DFT results

Compound, Case, Method, Remark, Dissociation energy at 0 K [eV]
reaction IrCl₂(NH₂)(g) → IrCl₂(g) + NH₂(g), -, PBE0-D3(BJ)//ωB97X-D3(BJ), not checked against measurements, 2.70
gas-phase dissociation Ru(CO)3(py) → Ru(CO)3 + pyridine, py: pyridine, PBE0-D3(BJ)//ωB97X-D3(BJ), not checked against measurements, 1.63
gas-phase dissociation MoOCl(NMe2) → MoOCl + NMe2, -, B2GP-PLYP-D3(BJ)//ωB97X-D3(BJ), not checked against measurements; a ground state's spin is unsure, 3.48
gas-phase dissociation Hthd → (CH3)3CC(OH)CHCO + tBu, "parent molecule: 2,2,6,6-tetramethyl-3,5-heptanedione (enol)", B2GP-PLYP-D3(BJ)//ωB97X-D3(BJ), not checked against measurements, 3.50
cleavage of the SF₅CF₂–F bond in gas-phase CF₃SF₅, parent molecule: trifluoromethylsulfur pentafluoride, r2SCAN-D4//ωB97X-D3(BJ), not checked against measurements, 5.10
cleavage of the MoHF₃–H bond in gas-phase MoH₂F₃, -, r2SCAN-D4//ωB97X-D3(BJ), not checked against measurements, 1.79
gas-phase SrI homolysis to Sr and I, -, r2SCAN-D4//ωB97X-D3(BJ), not checked against measurements; the neutral has a lower form, 3.23
cleavage of the MoOI₂–O bond in gas-phase MoO₂I₂, -, PBE0-D3(BJ)//ωB97X-D3(BJ), not checked against measurements, 5.80
reaction SnH(OH)₂(g) → SnH(OH)(g) + OH(g), -, PBE0-D3(BJ)//ωB97X-D3(BJ), not checked against measurements, 2.36
loss of one Si atom from Si(NH₂) to give NH₂ in the gas phase, -, CCSD(T)//ωB97X-D3(BJ), not checked against measurements, 4.34
the gas-phase dissociation GaHCl2 → GaCl2 + H, -, r2SCAN-D4//ωB97X-D3(BJ), not checked against measurements, 3.17
cleavage of the CFClBr–I bond in gas-phase CFClBrI, -, r2SCAN-D4//ωB97X-D3(BJ), not checked against measurements, 1.70